Formula  Case  Functional  Remark  Quadrupole coupling constant C_Q of ¹¹⁵In [MHz]  Electric field gradient asymmetry parameter
amorphous InGaZnO4 (cooled at 270 K/ps)  In atom (neighbours O at 2.06, 2.19, 2.27, 2.38 and 2.54 Å; H at 1.75 Å; nearest metal Zn at 3.09 Å; 1.75 Å from the defect) at interstitial H (charge -1; as H on metal; nearest metals In at 1.8 Å, Zn at 2.0 Å, Zn at 2.5 Å, Ga at 3.2 Å and Zn at 3.2 Å)  LAK on r2SCAN geometries  such values missed their lab check, which had only other elements; a learned potential made the glass; usually not the lowest form at this charge; includes a lasting rearrangement of the glass  -480  0.20